First-principles data

Crystal & Space group & System & Theory & Result \\
\hline
Au$_3$Cu & #221 & Ag incorporated on the Au sublattice, 1 in every 24 substituted & HSEsol & D(E) averaged from about 0.4 eV below to about 0.4 eV above E$_F$ 0.235 states/eV per atom \\
Ta$_3$Mo$_4$(0001) surface & #166 & slab thickness = 13.0 Å & r2SCAN meta-GGA & workfunction 3.91 eV \\